According to scalar-relativistic MP2, the isolated neutral O–O diatomic system (lowest electronic state found, relative to the separated-atom limit) (remark: not checked against measurements; the basis may hold a barely bound electron too tightly) has an interatomic potential at 0.7 Å of 36.73 eV.
At the scalar-relativistic MP2 level, an isolated pair of neutral Ca and Pd atoms (lowest electronic state found, relative to the separate atoms) (remark: not checked against measurements) shows an interatomic potential at 0.7 Å of 538.2 eV, an interatomic potential at 0.8 Å of 311.3 eV, an interatomic potential at 0.9 Å of 185.9 eV, an interatomic potential at 1 Å of 114.5 eV, an interatomic potential at 1.1 Å of 71.62 eV and an interatomic potential at 1.2 Å of 44.64 eV.
At the scalar-relativistic MP2 level, a pair of neutral Kr and Zr atoms in vacuum (lowest electronic state found, relative to the separated-atom limit) (remark: not checked against measurements) shows an interatomic potential at 1.4 Å of 42.57 eV, an interatomic potential at 1.5 Å of 29.42 eV, an interatomic potential at 1.6 Å of 20.44 eV, an interatomic potential at 1.8 Å of 9.869 eV, an interatomic potential at 2 Å of 4.656 eV and an interatomic potential at 2.2 Å of 2.300 eV.
According to scalar-relativistic Hartree-Fock, a pair of neutral Li and F atoms in vacuum (lowest electronic state found, relative to the separated-atom limit) (remark: not checked against measurements) has an interatomic potential at 0.05 Å of 5700.4 eV, an interatomic potential at 0.07 Å of 3669.2 eV, an interatomic potential at 0.1 Å of 2225.1 eV, an interatomic potential at 0.125 Å of 1585.0 eV, an interatomic potential at 0.15 Å of 1174.6 eV and an interatomic potential at 0.2 Å of 692.4 eV.
At the scalar-relativistic LDA level, a pair of neutral Zn and Mo atoms in vacuum (lowest electronic state found, relative to the separated-atom limit) (remark: not checked against measurements) shows an interatomic potential at 0.3 Å of 8031.0 eV, an interatomic potential at 0.35 Å of 5404.2 eV, an interatomic potential at 0.4 Å of 3740.6 eV, an interatomic potential at 0.45 Å of 2668.2 eV, an interatomic potential at 0.5 Å of 1964.2 eV and an interatomic potential at 0.6 Å of 1051.6 eV.
At the scalar-relativistic r²SCAN level, an isolated pair of neutral Ti and Sb atoms (lowest electronic state found, relative to the separate atoms) (remark: not checked against measurements; r2SCAN's free Ti atom has a configuration that isn't the lowest in CCSD(T)) shows an interatomic potential at 1 Å of 167.3 eV, an interatomic potential at 1.1 Å of 112.7 eV, an interatomic potential at 1.2 Å of 74.79 eV, an interatomic potential at 1.3 Å of 49.31 eV, an interatomic potential at 1.4 Å of 32.68 eV and an interatomic potential at 1.5 Å of 21.62 eV.
According to scalar-relativistic r²SCAN, a pair of neutral Pd and Re atoms in vacuum (lowest electronic state found, relative to the separated-atom limit) (remark: not checked against measurements; lacks spin-orbit coupling, which matters here) has an interatomic potential at 1.8 Å of 2.540 eV, an interatomic potential at 2 Å of -1.161 eV and an interatomic potential at 2.2 Å of -2.408 eV.
According to scalar-relativistic Hartree-Fock, a pair of neutral Zn and Ru atoms in vacuum (lowest electronic state found, relative to the separated-atom limit) (remark: not checked against measurements) has an interatomic potential at 0.7 Å of 591.7 eV, an interatomic potential at 0.8 Å of 349.6 eV, an interatomic potential at 0.9 Å of 217.1 eV, an interatomic potential at 1 Å of 138.4 eV, an interatomic potential at 1.1 Å of 89.44 eV and an interatomic potential at 1.2 Å of 58.62 eV.
According to scalar-relativistic MP2, a pair of neutral Sc and Sn atoms in vacuum (lowest electronic state found, relative to the separated-atom limit) (remark: not checked against measurements) has an interatomic potential at 0.7 Å of 597.6 eV, an interatomic potential at 0.8 Å of 367.7 eV, an interatomic potential at 0.9 Å of 238.0 eV, an interatomic potential at 1 Å of 159.6 eV, an interatomic potential at 1.1 Å of 108.7 eV and an interatomic potential at 1.2 Å of 73.87 eV.
According to scalar-relativistic ωB97M-V, an isolated pair of neutral Na and Sb atoms (lowest electronic state found, relative to the separate atoms) (remark: not checked against measurements) has an interatomic potential at 1.8 Å of 4.934 eV, an interatomic potential at 2 Å of 2.154 eV, an interatomic potential at 2.2 Å of 0.355 eV, an interatomic potential at 2.4 Å of -0.642 eV and an interatomic potential at 2.6 Å of -1.120 eV.
At the scalar-relativistic ωB97M-V level, a pair of neutral O and Sn atoms in vacuum (lowest electronic state found, relative to the separated-atom limit) (remark: not checked against measurements) shows an interatomic potential at 0.5 Å of 819.3 eV, an interatomic potential at 0.6 Å of 457.7 eV, an interatomic potential at 0.7 Å of 267.9 eV, an interatomic potential at 0.8 Å of 163.3 eV, an interatomic potential at 0.9 Å of 102.5 eV and an interatomic potential at 1 Å of 64.59 eV.
According to scalar-relativistic r²SCAN, a pair of neutral Ni and La atoms in vacuum (lowest electronic state found, relative to the separated-atom limit) (remark: not checked against measurements) has an interatomic potential at 0.3 Å of 9457.5 eV, an interatomic potential at 0.35 Å of 6347.2 eV, an interatomic potential at 0.4 Å of 4436.2 eV, an interatomic potential at 0.45 Å of 3111.4 eV, an interatomic potential at 0.5 Å of 2216.5 eV and an interatomic potential at 0.6 Å of 1210.0 eV.
According to scalar-relativistic PBE0, a pair of neutral O and S atoms in vacuum (lowest electronic state found, relative to the separated-atom limit) (remark: not checked against measurements) has an interatomic potential at 0.8 Å of 65.94 eV, an interatomic potential at 0.9 Å of 32.72 eV, an interatomic potential at 1 Å of 14.07 eV, an interatomic potential at 1.1 Å of 3.818 eV, an interatomic potential at 1.2 Å of -1.607 eV and an interatomic potential at 1.3 Å of -4.261 eV.
At the scalar-relativistic MP2 level, a pair of neutral Xe and Bi atoms in vacuum (lowest electronic state found, relative to the separated-atom limit) (remark: not checked against measurements) shows an interatomic potential at 0.8 Å of 994.4 eV, an interatomic potential at 0.9 Å of 631.5 eV, an interatomic potential at 1 Å of 406.0 eV and an interatomic potential at 1.1 Å of 266.0 eV.
According to scalar-relativistic Hartree-Fock, a pair of neutral Cs and Ir atoms in vacuum (lowest electronic state found, relative to the separated-atom limit) (remark: not checked against measurements; lacks spin-orbit coupling, which matters here) has an interatomic potential at 2 Å of 4.766 eV, an interatomic potential at 2.2 Å of 2.211 eV and an interatomic potential at 2.4 Å of 1.157 eV.
According to scalar-relativistic LDA, an isolated pair of neutral Be and Ge atoms (lowest electronic state found, relative to the separate atoms) (remark: not checked against measurements) has an interatomic potential at 0.1 Å of 8991.0 eV, an interatomic potential at 0.125 Å of 6245.4 eV, an interatomic potential at 0.15 Å of 4525.4 eV, an interatomic potential at 0.2 Å of 2570.8 eV, an interatomic potential at 0.25 Å of 1585.2 eV and an interatomic potential at 0.3 Å of 1048.1 eV.
According to scalar-relativistic CCSD(T), a pair of neutral B and Tl atoms in vacuum (lowest electronic state found, relative to the separated-atom limit) (remark: not checked against measurements; lacks spin-orbit coupling, which matters here) has an interatomic potential at 0.8 Å of 138.3 eV, an interatomic potential at 0.9 Å of 85.59 eV, an interatomic potential at 1 Å of 54.32 eV, an interatomic potential at 1.1 Å of 35.00 eV, an interatomic potential at 1.2 Å of 22.62 eV and an interatomic potential at 1.3 Å of 14.46 eV.
At the scalar-relativistic Hartree-Fock level, a pair of neutral Ag and Cd atoms in vacuum (lowest electronic state found, relative to the separated-atom limit) (remark: not checked against measurements) shows an interatomic potential at 0.35 Å of 8740.9 eV, an interatomic potential at 0.4 Å of 6020.9 eV, an interatomic potential at 0.45 Å of 4343.5 eV, an interatomic potential at 0.5 Å of 3229.7 eV, an interatomic potential at 0.6 Å of 1848.4 eV and an interatomic potential at 0.7 Å of 1057.2 eV.
At the scalar-relativistic ωB97M-V level, a pair of neutral C and Rh atoms in vacuum (lowest electronic state found, relative to the separated-atom limit) (remark: not checked against measurements) shows an interatomic potential at 0.45 Å of 751.1 eV, an interatomic potential at 0.5 Å of 557.8 eV, an interatomic potential at 0.6 Å of 317.4 eV, an interatomic potential at 0.7 Å of 176.1 eV, an interatomic potential at 0.8 Å of 94.78 eV and an interatomic potential at 0.9 Å of 49.66 eV.
According to scalar-relativistic Hartree-Fock, a pair of neutral Pd and Hg atoms in vacuum (lowest electronic state found, relative to the separated-atom limit) (remark: not checked against measurements) has an interatomic potential at 0.4 Å of 8208.4 eV, an interatomic potential at 0.45 Å of 5717.0 eV, an interatomic potential at 0.5 Å of 4104.4 eV, an interatomic potential at 0.6 Å of 2270.9 eV, an interatomic potential at 0.7 Å of 1310.3 eV and an interatomic potential at 0.8 Å of 771.0 eV.
According to scalar-relativistic MP2, a pair of neutral Ar and Nb atoms in vacuum (lowest electronic state found, relative to the separated-atom limit) (remark: not checked against measurements) has an interatomic potential at 1.4 Å of 26.60 eV, an interatomic potential at 1.5 Å of 18.21 eV, an interatomic potential at 1.6 Å of 12.49 eV, an interatomic potential at 1.8 Å of 5.578 eV, an interatomic potential at 2 Å of 2.277 eV and an interatomic potential at 2.2 Å of 0.837 eV.
According to scalar-relativistic PBE0, a pair of neutral F and Al atoms in vacuum (lowest electronic state found, relative to the separated-atom limit) (remark: not checked against measurements) has an interatomic potential at 0.8 Å of 76.17 eV, an interatomic potential at 0.9 Å of 41.39 eV, an interatomic potential at 1 Å of 20.28 eV, an interatomic potential at 1.1 Å of 7.913 eV, an interatomic potential at 1.2 Å of 0.807 eV and an interatomic potential at 1.3 Å of -3.173 eV.
According to scalar-relativistic ωB97M-V, an isolated pair of neutral N and Pt atoms (lowest electronic state found, relative to the separate atoms) (remark: not checked against measurements; lacks spin-orbit coupling, which matters here) has an interatomic potential at 1.4 Å of -0.297 eV and an interatomic potential at 1.5 Å of -2.346 eV.
According to scalar-relativistic LDA, a pair of neutral K and Sr atoms in vacuum (lowest electronic state found, relative to the separated-atom limit) (remark: not checked against measurements) has an interatomic potential at 1.2 Å of 67.85 eV, an interatomic potential at 1.3 Å of 47.92 eV, an interatomic potential at 1.4 Å of 34.33 eV, an interatomic potential at 1.5 Å of 24.79 eV, an interatomic potential at 1.6 Å of 17.97 eV and an interatomic potential at 1.8 Å of 9.697 eV.
At the scalar-relativistic MP2 level, a pair of neutral P and Au atoms in vacuum (lowest electronic state found, relative to the separated-atom limit) (remark: not checked against measurements) shows an interatomic potential at 1.1 Å of 80.47 eV, an interatomic potential at 1.2 Å of 49.63 eV, an interatomic potential at 1.3 Å of 30.33 eV, an interatomic potential at 1.4 Å of 18.01 eV, an interatomic potential at 1.5 Å of 10.06 eV and an interatomic potential at 1.6 Å of 4.932 eV.
According to scalar-relativistic LDA, a pair of neutral Ar and K atoms in vacuum (lowest electronic state found, relative to the separated-atom limit) (remark: not checked against measurements) has an interatomic potential at 0.45 Å of 1064.0 eV, an interatomic potential at 0.5 Å of 805.9 eV, an interatomic potential at 0.6 Å of 495.3 eV, an interatomic potential at 0.7 Å of 326.3 eV, an interatomic potential at 0.8 Å of 214.2 eV and an interatomic potential at 0.9 Å of 139.0 eV.
At the scalar-relativistic PBE0 level, an isolated pair of neutral S and Lu atoms (lowest electronic state found, relative to the separate atoms) (remark: not checked against measurements) shows an interatomic potential at 0.6 Å of 856.4 eV, an interatomic potential at 0.7 Å of 501.2 eV, an interatomic potential at 0.8 Å of 309.5 eV, an interatomic potential at 0.9 Å of 193.7 eV, an interatomic potential at 1 Å of 121.4 eV and an interatomic potential at 1.1 Å of 77.04 eV.
At the scalar-relativistic r²SCAN level, a pair of neutral In and La atoms in vacuum (lowest electronic state found, relative to the separated-atom limit) (remark: not checked against measurements) shows an interatomic potential at 0.8 Å of 742.8 eV, an interatomic potential at 0.9 Å of 467.4 eV and an interatomic potential at 1 Å of 296.2 eV.
At the scalar-relativistic CCSD(T) level, a pair of neutral Ti and Ge atoms in vacuum (lowest electronic state found, relative to the separated-atom limit) (remark: not checked against measurements) shows an interatomic potential at 1.2 Å of 42.44 eV, an interatomic potential at 1.5 Å of 10.89 eV, an interatomic potential at 1.6 Å of 6.349 eV, an interatomic potential at 1.8 Å of 1.493 eV, an interatomic potential at 2 Å of -0.646 eV and an interatomic potential at 2.2 Å of -1.235 eV.
At the scalar-relativistic LDA level, a pair of neutral S and Cd atoms in vacuum (lowest electronic state found, relative to the separated-atom limit) (remark: not checked against measurements) shows an interatomic potential at 0.25 Å of 8173.9 eV, an interatomic potential at 0.3 Å of 5442.3 eV, an interatomic potential at 0.35 Å of 3764.1 eV, an interatomic potential at 0.4 Å of 2633.6 eV, an interatomic potential at 0.45 Å of 1892.0 eV and an interatomic potential at 0.5 Å of 1396.1 eV.
At the scalar-relativistic ωB97M-V level, a pair of neutral Ne and Ga atoms in vacuum (lowest electronic state found, relative to the separated-atom limit) (remark: not checked against measurements) shows an interatomic potential at 1.6 Å of 3.524 eV, an interatomic potential at 1.8 Å of 1.718 eV, an interatomic potential at 2 Å of 0.860 eV, an interatomic potential at 2.2 Å of 0.427 eV, an interatomic potential at 2.4 Å of 0.203 eV and an interatomic potential at 2.6 Å of 0.089 eV.
According to scalar-relativistic r²SCAN, a pair of neutral H and Cs atoms in vacuum (lowest electronic state found, relative to the separated-atom limit) (remark: not checked against measurements) has an interatomic potential at 0.6 Å of 91.31 eV, an interatomic potential at 0.7 Å of 58.29 eV, an interatomic potential at 0.8 Å of 37.82 eV, an interatomic potential at 0.9 Å of 24.89 eV, an interatomic potential at 1 Å of 16.68 eV and an interatomic potential at 1.1 Å of 11.44 eV.